{"formula": "ordered Sc₀.₅Al₀.₅N(320) slab", "sg": "Pna2₁, #33", "xc": "r²SCAN", "surface energy [J/m²]": 1.9}
{"formula": "Fe8Al18Si5", "sg": "R-3", "case": "(11-20) surface, no spin", "xc": "r²SCAN", "remark": "may be polar", "surface energy [J/m²]": 1.7}
{"formula": "NiCoSi₄(201) slab", "sg": "P4/mmm, #123", "case": "no spin", "xc": "PBEsol", "surface energy [J/m²]": 1.8}
{"formula": "InSnGeAs", "sg": "R3m", "case": "(02-21) surface", "xc": "r2SCAN+rVV10", "surface energy [J/m²]": 0.9}
{"formula": "YZnSn", "sg": "P63/mmc", "case": "(10-14) surface", "xc": "r²SCAN", "surface energy [J/m²]": 1.0}
{"formula": "Sn₂Tl₂TeS₄(111) slab", "sg": "C2/c, #15", "xc": "r2SCAN+rVV10", "surface energy [J/m²]": 0.4}
{"formula": "GaScS₃(101̄1) slab", "sg": "P6₁, #169", "xc": "r²SCAN", "surface energy [J/m²]": 0.5}
{"formula": "Bi₂Sr₂O₅(100) slab", "sg": "Pnma, #62", "xc": "r²SCAN", "surface energy [J/m²]": 0.2}
{"formula": "GaInPtCa₂As₃(101̄3) slab", "sg": "P3m1, #156", "xc": "r2SCAN+rVV10", "surface energy [J/m²]": 0.9}
{"formula": "PdLaSi₃(100) slab", "sg": "I4mm, #107", "xc": "r²SCAN", "surface energy [J/m²]": 1.1}
{"formula": "CuLaO₃(011) slab", "sg": "Ibca, #73", "xc": "r2SCAN+U", "surface energy [J/m²]": 0.8}
{"formula": "Ge₃P₄(100) slab", "sg": "Pnma, #62", "xc": "r²SCAN", "remark": "may be polar", "surface energy [J/m²]": 0.3}
{"formula": "NiV2O6", "sg": "C2/m", "case": "(20-1) surface", "xc": "r2SCAN+U", "surface energy [J/m²]": 0.8}
{"formula": "ZnHg₁₁S₁₂(211) slab", "sg": "P1, #1", "xc": "r²SCAN", "surface energy [J/m²]": 0.1}
{"formula": "Ag₂NOF₇(110) slab", "sg": "C2, #5", "xc": "r2SCAN+rVV10", "surface energy [J/m²]": 0.2}
{"formula": "GaZn₂Nb(010) slab", "sg": "Cmcm, #63", "xc": "r²SCAN", "surface energy [J/m²]": 1.5}